DFT results

Formula  Case  Theory  Remark  Result
Ge(111) surface with each outermost Ge atom capped by one Cl atom  surface Cl atom (bonded to Ge; level with the surface's top heavy atom; one of 9 alike)  r²SCAN on r²SCAN+rVV10 geometries  -  Cl Bader charge (ground state) -0.50 e; net Bader charge of the core-ionized chlorine atom, core-hole charge included 0.10 e
polar orthorhombic (Pca21) Hf0.5Zr0.5O2 with La on 12.5% of the cation sites and compensating vacancies on 3.12% of the O sites  (001) film, 0% epitaxial strain, one Hf14Zr14La4O62 SQS supercell  PBEsol  not checked against measurements  a-axis lattice constant 5.279 Å; lattice constant b 5.106 Å; c-axis lattice parameter 5.151 Å
bare monoclinic HfO2(001)  ordered monolayer of the phosphonic acid C12H11O3P (R-PO(OH)2 → RPO3H* + H*, R = biphenyl-4-yl, H* on a surface anion), 2.53 molecules per nm², 2 per cell  rev-vdW-DF2  protons moved, so the layer isn't quite the equation's product; includes a rearrangement of the surface  average number of bonds formed with the substrate 4 per molecule; average length of the bonds between the molecule's oxygen and surface hafnium 2.26 Å
WSi2 grown by thermal ALD on Si-terminated tetragonal WSi2(112) with sequential doses of W((CH3)3CN)2(N(CH3)2)2 and then SiH3N(CH3)2  doses: 10 Pa for 2 s then 100 Pa for 10 s, with 5 s purges  a mean-field microkinetic model on rev-vdW-DF2 (worse than guessing on published processes)  this model missed its lab check; growth from the precursor alone may be false; the model has no sink for the precursor's carbon, so any that stays limits growth; saturation is unsure, as dense layers rebuild the surface; self-limited growth, off the film's composition, with solid Si3N4 favoured; not yet steady  net areal density of Si atoms added per cycle at 300 °C 0.00 atoms/nm²; net areal density of W atoms added per cycle at 300 °C 0.40 atoms/nm²
the gas-phase dissociative electron attachment e⁻ + Mo(NtBu)2Me → Mo(NtBu)2 + CH3⁻  -  r²SCAN-D4//ωB97X-D3(BJ)  not checked against measurements; a ground state's spin is unsure  0 K thermochemical limit for the reaction 2.94 eV
hydrogen interstitial in low-density a-InGaZnO4 with a density of 5.24 g cm⁻³  sample #6 (168 atoms), Fermi level at the CBM, relative to ½H2  HISS  a learned potential made the glass; the activation energy is too high, to judge by measurements  formation energy of the most stable site plus percolation barrier for migration, charge +1 0.92 eV
amorphous TiO2 with 4.1 OH per nm²  reaction Mo(CO)6 → Mo(CO)5* + CO, 1.46 nm² cell  r²SCAN+rVV10  this method missed its lab check on barriers; one patch of a glass that a learned potential made  transition-state energy relative to the adsorbed state 1.27 eV; apparent activation energy relative to the separated reactants 0.56 eV
the reaction TiCpCl3* + AlCl3* → TiCpCl2* + AlCl4* on Al-terminated γ-TiAl(110)  -  rev-vdW-DF2  this method missed its lab check; DFT didn't follow the whole path; further bonds break past the saddle  energy barrier measured from the isolated adsorbed reactants 0.18 eV
the aqueous equilibrium [Ga(H2O)6]³⁺ + C5H5N ⇌ [Ga(C5H5N)(H2O)5]³⁺ + H2O  ligand, in any protonation state: pyridine  ωB97M-V/SMD//B3LYP-D4 with no outer waters  this method missed its lab check; the method's mean absolute error on like measurements is 8.1 log units  log K for binding at 25 °C 3.6; Δ_rG° at 25 °C -20.7 kJ mol⁻¹
Mg-Zr co-doped wurtzite AlN with 16.7% Mg and 16.7% Zr on the cation sites  (0001) film, -3% epitaxial strain, one Al32Mg8Zr8N48 SQS supercell  r2SCAN  not checked against measurements  piezoelectrically stiffened longitudinal sound velocity along the c axis 9.31 km s⁻¹
AlMeCl2 adsorbed on α-cristobalite SiO2(101) with 4.9 single silanols per nm²  0.61 intact molecules per nm²  ωB97M-V//r²SCAN+rVV10  the same calculation in r2SCAN+rVV10 missed its lab check; counts from the monomer, though the vapour can be largely dimers  adsorption energy, defined as E(adsorbate/surface) − E(surface) − E(free adsorbate) -1.58 eV
bare bixbyite In2O3(111)  ligand transfer O* + NbF5 → O-NbF4* + F*, which hands F to a top In atom (originally bonded to 5 O), 1.78 nm² cell  transition-state theory on ωB97M-V//r²SCAN+rVV10  not checked against measurements; a higher saddle may lie on the way  log10 of the first-order rate constant in s⁻¹ for reaction of the adsorbed reactant at 150 °C 0.0; log10 of the first-order rate constant in s⁻¹ for reaction of the adsorbed reactant at 250 °C 2.4; log10 of the first-order rate constant in s⁻¹ for reaction of the adsorbed reactant at 350 °C 4.0